Simulation summary

DFT-r2SCAN predicts that the Al3SiTh2(010) surface (Pmm2) has an E_surf of 1.22 J/m^2. G0W0 from r2SCAN, before the exciton predicts that B2Se4Sr (I422) has a theoretical fundamental gap from G0W0 without electron–hole interaction of 3.12 eV. DFT-HSE06 predicts that GeO4Ti (Cmmm) has a theoretical band gap of 2.90 eV. DFT-HSE06 gives As3Cd2Ge2P (C2) a theoretical smallest valence-to-conduction band separation at the same k-point of 0.73 eV, a ρ of 5.29 g/cm³ and an energy above the convex hull of competing phases of 3 meV atom⁻¹. DFT-r2SCAN predicts that FeGa2Zr6 (P-62m) has a net spin moment of 0.00 μB per atom. DFT-r2SCAN predicts that LaPt8PbB2 (P6/mmm) has an E_f of -0.54 eV/atom. DFT-HSE06 gives CoGa2O4 (Fd-3m) a largest atomic magnetic moment of 2.53 μB, a magnetic polarization J of 0.00 T and an energy by which FM order is favored over the best competing order of -8 meV per magnetic atom. r2SCAN+rVV10 predicts that As2BaPt (Cmcm) has a ρ of 8.64 g/cm³, an energy above the convex hull of competing phases of 12 meV atom⁻¹, a cohesive energy per atom of 4.59 eV/atom and an electronic DOS g(E_F) of 0.31 per eV per atom.